Computed values

Calculations on Pm-3m HoMg(110) on P63/mmc La(0001) with r2SCAN+rVV10 yield an interfacial work of separation of 1.77 J/m2, a closest atomic contact across the interface of 3.24 Å and a contact potential difference (CPD) of 0.38 eV.
Calculations on Zr<sub>3</sub>In in contact with indium phosphide (001) with r2SCAN with HSE06 band edges (remark: this method failed its lab check) yield a Φ<sub>Bn</sub> of 0.17 eV and a Φ<sub>Bp</sub> of 1.17 eV.
Calculations on I41/amd LuVO4(100) on Pmn21 Ag3PS4(100) with r2SCAN+rVV10 with HSE06 band edges yield a barrier height for holes going from the film to the substrate of -2.44 eV and a barrier height for electrons going from the substrate to the film of -0.31 eV.
With r2SCAN+rVV10, we obtain for the palladium(111)/fluorite-structured barium fluoride (111) interface (remark: this method failed a lab check: a work of adhesion's change between two substrates) an interfacial work of separation of 0.64 J/m2, a work of adhesion W<sub>ad</sub> (at most 2γ_metal) of 0.64 J/m2 and a Young contact angle θ<sub>Y</sub> of 131 degrees.